Calculated properties

r2SCAN meta-GGA predicts that oxygen at the Σ7 (21-30)[0001] symmetric tilt grain boundary in hcp ruthenium (solute at its minimum-energy site, area per solute 0.61 nm²) has a shortest O-Ru distance from the solute of 1.97 Å, a Bader charge of the O solute of -1.00 e and a Voronoi volume of the O solute of 11.0 Å³.